First-principles data

[HSE06 hybrid DFT] HgGe2S2 in R-3m, Se substituting for S, 1 in 14 (remark: doubtful: it includes the strain energy of another functional's geometry): substitution energy = 0.0 eV
[HSE06 hybrid DFT] AlGa6As4Sb3 in Cm, neutral Ga-on-As antisite (site 1 of 4), simulation box of 42 atoms (remark: doubtful: the moment doesn't fit the electron count, so bands are partly filled on this k-mesh): calculated gap between the highest occupied and lowest unoccupied levels = 0.000 eV, total magnetic moment per cell = 0.541 Bohr magnetons, largest single-site spin moment (m_max) = 0.040 Bohr magnetons
[r2SCAN meta-GGA] ScBiS2 in C2/c: electronic density of states near the Fermi level (within about 0.4 eV) = 0.125 states/eV per atom
[HSE06 hybrid DFT] Ga4Ir2Sc3, (001) slab, thickness: approx. 14 Å, indexing: ordered cell, substitution: Pb for outermost Ga: electron work function = 3.8 eV
[DFT (PBEsol)] Pt4Nb3HfGe4 in Pm: ΔH_f = -0.7 eV/atom
[PET-OMat-S (machine-learned potential)] Ni6GaAl5 in Cmmm, neutral Al vacancy (site 2 of 3), 36-atom cell, from the pure elements: formation energy E_f = 2.3 eV
[r2SCAN meta-GGA] Al2InAs3 in Cc, Pb incorporated on the Al sublattice (site 1 of 2), 1/12 substitution: calculated largest energy gap near the Fermi level = 0.865 eV, calculated gap between the highest occupied and lowest unoccupied levels = 0.000 eV
[r²SCAN0] MnTi3O8 in Cm: magnetic moment = 0.2 μ_B/atom